Calculated properties

| compound | symmetry | system | functional | remark | ¹³⁹La A-tensor principal component (smallest in magnitude) [MHz] | intermediate-magnitude principal value of the ¹³⁹La hyperfine tensor [MHz] | principal ¹³⁹La hyperfine coupling of largest magnitude [MHz] |
|---|---|---|---|---|---|---|---|
| hexagonal La2O3 | P-3m1 | N on O's site next to N on O's site, charge +1, spin 1/2, on the O site with 6 La at a mean 2.73 Å and the O site with 4 La at a mean 2.39 Å, about Cs symmetry, nucleus: La with 6 O at 2.33 to 2.73 Å and 1 N at 2.91 Å, 2.91 Å from the atom with the most spin, mean of 2 alike | HSE | this charge is never the stable one; the isotropic part lacks core polarization | -2.94 | 3.60 | -4.96 |